Calculated properties

amorphous oxide with a metal composition of In:Ga:Zn = 3:1:2, H atom (of a hydroxyl; nearest O at 0.979 and 1.80 Å; its O has Zn at 2.14 Å (which has 5 O), In at 2.15 Å (6 O), In at 2.57 Å (6 O)) at interstitial H (charge +1; as a hydroxyl; nearest metals Zn at 2.4 Å, In at 2.5 Å, In at 2.7 Å, Ga at 3.0 Å and In at 3.0 Å) by LAK on r2SCAN geometries (remark: such values missed their lab check, which had only other elements; a learned potential made the glass) => C_Q (e²qQ/h) of ²H 0.250 MHz, quadrupole asymmetry parameter η 0.04
polar orthorhombic (Pca21) HfO2 with Sc on 6.25% of the cation sites and compensating vacancies on 1.56% of the O sites, (001) film at -1% biaxial strain, one quasi-random Hf30Sc2O63 cell, single domain, axis 1 the long one and 3 along the polarization as counted from fluorite by r²SCAN (remark: not checked against measurements) => out-of-plane d33,f of a substrate-clamped film -1.96 pm/V
polar orthorhombic (Pca21) ZrO2 with Gd on 12.5% of the cation sites, Si on 6.25% of the cation sites and compensating vacancies on 3.12% of the O sites, stress-free, one quasi-random Zr26Gd4Si2O62 cell, single domain, axis 1 the long one and 3 along the polarization as counted from fluorite by HSE (remark: not checked against measurements; the polar phase is strongly distorted; functionals disagree widely) => stress-form piezoelectric constant (e33) -1.20 C m⁻²
thermal ALD of Al3Ta on Al-terminated Al3Ta(110) from TaI5, then Al(N(CH3)2)3, then H2, doses: 10 Pa for 2 s then 100 Pa for 10 s then 100 Pa for 10 s, with 5 s purges by a mean-field microkinetic model on r2SCAN+rVV10//rev-vdW-DF2 (worse than guessing on published processes) (remark: this model missed its lab check; growth from the precursor alone may be false; some by-products' volatility is assumed; saturation is unsure, as dense layers rebuild the surface; no growth of Al3Ta, with solid TaC favoured; that may be false, as this functional puts deposition too far uphill; not yet steady) => net Al deposition per ALD cycle at 200 °C 0.00 atoms/nm², net Ta deposition per ALD cycle at 200 °C 0.00 atoms/nm²
clean, distorted cubic TaN(100) surface, C atom (bonded to H and 2 O, and to N of the surface) of intact adsorbed HCOOH, coverage 0.65 per nm² by r2SCAN on r2SCAN+rVV10 geometries (remark: the thin slab distorts; the surface is metastable, as it has a lower form; at best metastable, as a reacted form is lower) => Bader charge on C in the ground state 1.32 e, Q_Bader of C (final state, incl. core-hole charge) 0.21 e, core-hole-induced increase in the adsorbate's Bader electron count (overestimates CT) 1.01
Ag in Fm-3m, #225, Te substituting for Ag at an intrinsic stacking fault (ISF) on (111) by RPBE on rescaled r2SCAN geometries (VASP) (remark: not checked against measurements) => segregation energy at the site closest to the fault plane (negative = bound) -0.040 eV
dissociation of BCl(OH)2 into B(OH)2 and Cl in the gas phase by CCSD(T)//ωB97X-D3(BJ) (remark: not checked against measurements) => bond strength (BDE, 0 K) 5.19 eV
gas-phase reaction SnMe3(NHEt) → SnMe3 + NHEt by a collision-limit estimate on CCSD(T)//PBE0-D3(BJ) (remark: not checked against measurements) => log10 of an upper bound on the high-pressure rate constant in s⁻¹ at 200 °C -14.0, log10 of an upper bound on the high-pressure rate constant in s⁻¹ at 300 °C -8.3, log10 of an upper bound on the high-pressure rate constant in s⁻¹ at 400 °C -4.2
a-HfO2 (6.7 OH/nm²), reaction Si(nBu)(OH)3 → C4H11O3Si* + H* (by O-H scission; Si(nBu)(OH)3 = butyltrihydroxysilane), 1.19 nm² cell by ωB97M-V//r2SCAN+rVV10 (remark: r2SCAN+rVV10 missed its lab check on barriers; one patch of a glass that a learned potential made; other bonds change too) => barrier height measured from the adsorbed state 0.33 eV, ETS relative to the separated reactants -1.63 eV
reaction MoO2F(g) + e⁻ → MoOF⁺(g) + O⁻(g) + e⁻ by PBE0-D3(BJ)//ωB97X-D3(BJ) (remark: not checked against measurements) => 0 K thermochemical limit for the reaction 13.21 eV
amorphous indium zinc oxide (1:1 In:Zn) with one O replaced by N, at an O site originally bonded to In at 2.08 Å, In at 2.09 Å, In at 2.26 Å, In at 2.33 Å by DD-PBE0 (remark: a learned potential made the glass; not checked against measurements, and a related check on crystals missed; a single hole may be bound too weakly; one site in one model; includes a lasting rearrangement of the glass) => effective correlation energy U -0.01 eV
amorphous Ga-Zn oxide (Ga:Zn = 1:1), Zn atom (bonded to 4 O; 3.02 Å from the defect) at an O vacancy holding one H (charge +1; as H on metal; the missing O was bonded to 2 Ga and 2 Zn; nearest metals Zn at 1.8 Å, Zn at 2.0 Å, Ga at 2.5 Å, Zn at 3.0 Å and Ga at 3.0 Å) by LAK on r2SCAN geometries (remark: such values missed their lab check; a learned potential made the glass) => ⁶⁷Zn C_Q 25.4 MHz
gas-phase dissociative ionization e⁻ + ZnH(SiMe3) → Zn(SiMe3) + H⁺ + 2 e⁻ by PBE0-D3(BJ)//ωB97X-D3(BJ) (remark: not checked against measurements) => 0 K thermochemical limit for the reaction 16.66 eV
bare Mo(110), ordered monolayer of the phosphonic acid C11H25O3P (R-PO(OH)2 → RPO3H* + ½ H2, R = undecyl), 4.77 molecules per nm², 1 per cell by rev-vdW-DF2 (remark: this kind of calculation missed its lab check) => monolayer height, measured from the uncoated surface's highest atom to the molecules' highest atom with H omitted 15.2 angstrom
gaseous [TaF5]2, name: tantalum pentafluoride dimer by binary-encounter-Bethe (BEB) theory on Hartree-Fock orbitals with an ωB97M-V threshold (remark: not checked against measurements; its ionization threshold is unsure; Hartree-Fock's electronic state may differ from DFT's) => σ_ion (total, electron impact, 500 eV) 9.69 Å², σ_ion (total, electron impact, 1000 eV) 6.26 Å²
2×1-reconstructed Si(100) surface with each dimer atom capped by a single hydrogen atom, reaction Si-H* + TaCl5 → Si-TaCl4* + HCl (ligand exchange on a hydrogen-ended surface), 1.18 nm² cell by r2SCAN+rVV10 (remark: its k-points omit Γ, so the gap may be too wide) => calculated initial band gap Eg of the thin slab with its surface states 1.69 eV, calculated energy gap of the thin slab including surface states at the reaction's saddle point 1.18 eV, calculated thin-slab Eg including surface states after reaction and desorption of any gaseous byproduct 1.20 eV
Co impurity at the (10-12) symmetric tilt boundary with [1-210] tilt axis in hexagonal close-packed Ru, one solute atom per 0.69 nm² by r²SCAN (remark: only its sign was checked against measurements) => solute-induced change in the work of separation per solute atom in the Rice-Wang model, lowest-energy site on either fracture surface (negative = embrittling) -0.11 eV, Δ(2γ_int), solute at its most stable site on either fracture surface -0.03 J/m^2
layered hexagonal (held flat) ZnO with Mg on 33.3% of the cation sites, clamped to the wurtzite phase's (0001) plane at -3% biaxial strain, one quasi-random Zn32Mg16O48 cell by GGA-PBEsol (remark: not checked against measurements) => a-axis lattice constant 3.147 angstrom, c-axis lattice parameter 5.583 angstrom
InGaZnO4 with an amorphous structure, Zn atom (with a share of the trapped electrons; neighbours O at 1.98, 2.01 and 2.08 Å; nearest metal In at 2.71 Å; 1.56 Å from the defect) at an O vacancy (charge 0; the missing O was bonded to 3 In and 1 Zn; nearest metals Zn at 1.6 Å, In at 2.0 Å, In at 2.3 Å, In at 2.5 Å and Zn at 3.0 Å) by HSE06 on r2SCAN geometries (remark: such values missed their lab check; a learned potential made the glass) => ⁶⁷Zn C_Q -14.4 MHz, quadrupole asymmetry parameter η 0.63
ZnO, H-Sn pair (H_i–Sn_Zn), charge +1, atom: O with 1 H at 0.98 Å and 3 Zn at 2.03 to 2.04 Å, 1.0 Å from the defect by r²SCAN => ground-state Bader charge of O -1.27 e, O Bader charge variation ΔQ with respect to the perfect lattice 0.00 e
amorphous oxide with a metal composition of In:Ga:Zn = 1:2:1, O atom (neighbours Zn at 1.90 Å (which has 4 O), Ga at 1.98 Å (5 O), In at 2.16 Å (5 O), In at 2.26 Å (5 O); 2.76 Å from the defect) at an O vacancy holding one H (charge -1; as H on metal; the missing O was bonded to 2 In and 1 Ga; nearest metals Ga at 1.6 Å, In at 1.9 Å, In at 2.3 Å, In at 3.2 Å and Zn at 3.3 Å) by r²SCAN (remark: such values missed their lab check; a learned potential made the glass; metals trap two of the electrons, and in HSE06 such forms are almost never as stable as charge +1) => electric quadrupole coupling constant C_Q of the O-17 nucleus -2.06 MHz, quadrupole asymmetry parameter η 0.47
N(CH3)2/TiN(100), N/Ti-terminated surface, 1.07 nm² cell by r2SCAN+rVV10//rev-vdW-DF2 (remark: not checked against measurements) => coverage-dependent average formation energy per adsorbate, θ = 0.9 nm⁻², relative to CH4, NH3 and H2 in the gas phase 1.32 eV, coverage-dependent average formation energy per adsorbate, θ = 1.9 nm⁻², relative to CH4, NH3 and H2 in the gas phase 1.26 eV, coverage-dependent average formation energy per adsorbate, θ = 2.8 nm⁻², relative to CH4, NH3 and H2 in the gas phase 1.25 eV, coverage-dependent average formation energy per adsorbate, θ = 3.7 nm⁻², relative to CH4, NH3 and H2 in the gas phase 1.24 eV, coverage-dependent average formation energy per adsorbate, θ = 4.7 nm⁻², relative to CH4, NH3 and H2 in the gas phase 1.31 eV, coverage-dependent average formation energy per adsorbate, θ = 5.6 nm⁻², relative to CH4, NH3 and H2 in the gas phase 1.47 eV
near-interface Si dangling bond with three C neighbours in SiO2 on the polar 4H-SiC surfaces, 0.8 Å into the 4H-SiC from interface 1, the Si face, (0001), of 4H-SiC against SiO2, total charge 0, reaction: Si-H + HF → Si-F + H2 by HISS (remark: one path at one site in one model; not checked against measurements) => relative energy of the initial configuration (zero: neutral passivated defect alone + gaseous HF) -0.26 eV, energy of the transition state with respect to a lone neutral passivated site and a free HF molecule 1.34 eV, ΔE of the final state (reference: passivated site alone at q = 0 and free HF) -0.78 eV, reaction energy referenced to isolated reactants, with the products fully separated -0.88 eV
clean Rh(111) surface, surface Rh atom (bonded to 9 Rh, and to B of the adsorbate; level with the adsorbate-free surface's top heavy atom; one of 2 alike) beside reacted BCl3 (split into BCl2 (on Rh) and Cl (on Rh)), coverage 1.01 per nm² by r2SCAN ΔSCF on r2SCAN+rVV10 geometries (remark: its lab check passed, but had no case like this; other products may be lower) => Rh 3d5/2 core-level binding energy relative to EF (calibrated against one experimental peak) 306.85 eV, Rh 3d5/2 core-level shift with respect to the substrate line -0.37 eV, initial-state contribution to the Rh 3d5/2 core-level shift relative to the substrate peak -0.58 eV, final-state relaxation term in BE(Rh 3d5/2) − BE(substrate Rh 3d5/2) 0.21 eV
W in Im-3m, He migration by the interstitial mechanism, path: the lowest for long-range travel by r²SCAN => migration energy 0.08 eV
gas-phase reaction Sc(iBu)3 → Sc(iBu)2 + iBu by a collision-limit estimate on ωB97M-V//PBE0-D3(BJ) (remark: not checked against measurements) => log10 of an upper bound on the high-pressure rate constant in s⁻¹ at 200 °C -12.4, log10 of an upper bound on the high-pressure rate constant in s⁻¹ at 300 °C -6.6, log10 of an upper bound on the high-pressure rate constant in s⁻¹ at 400 °C -2.6
Nb(NH2)4⁺ + NH2⁻ channel in the electron-impact ion-pair dissociation of gas-phase Nb(NH2)5 by ωB97M-V//ωB97X-D3(BJ) (remark: not checked against measurements) => 0 K thermochemical limit for the reaction 7.73 eV
the gas-phase dissociative electron attachment e⁻ + n-Si4H10 → SiH3SiH2SiH2SiH2 + H⁻, parent molecule: tetrasilane by PBE0-D3(BJ)//ωB97X-D3(BJ) (remark: not checked against measurements) => 0 K thermochemical limit for the reaction 2.97 eV
polar orthorhombic (Pca2_1) ZrO2, La on 3.12% of cation sites, Ga on 3.12% of cation sites, compensating O vacancies on 1.56% of O sites, stress-free, one quasi-random Zr30LaGaO63 cell by HSE06 on r2SCAN+rVV10 geometries (remark: not checked against measurements) => calculated electronic band gap (counting any defect levels) 5.01 eV
amorphous SiO2 (low density), one NH3 molecule, at one cell's lowest site, centred 2.32 Å from the nearest atom of the undisturbed glass, closest contact H to O 1.94 Å, at rest by r2SCAN+rVV10 (remark: the glass is a bond-switching model) => net molecular charge (Bader) 0.07 e, maximum bond length in the molecule 1.025 angstrom, max. atomic displ. (host atoms) 0.29 angstrom, glass strain energy 1.11 eV
amorphous In-Ga-Zn oxide (In:Ga:Zn = 1:3:2), O atom (bonded to 1 In and 2 Ga; 2.75 Å from the defect) at an O vacancy (charge +2; the missing O was bonded to 1 In and 3 Ga; nearest metals Ga at 2.2 Å, In at 2.3 Å, Ga at 2.5 Å, Ga at 2.6 Å and Ga at 3.0 Å) by r²SCAN (remark: such values missed their lab check; a learned potential made the glass) => electric quadrupole coupling constant C_Q of the O-17 nucleus 5.03 MHz, quadrupole asymmetry parameter η 0.05
isolated Be⁰–Pb⁰ atom pair, lowest electronic state found, relative to the separate atoms by scalar-relativistic r2SCAN (remark: not checked against measurements) => V(r = 0.45 Å) 757.7 eV, V(r = 0.5 Å) 565.4 eV, V(r = 0.6 Å) 335.2 eV, V(r = 0.7 Å) 203.2 eV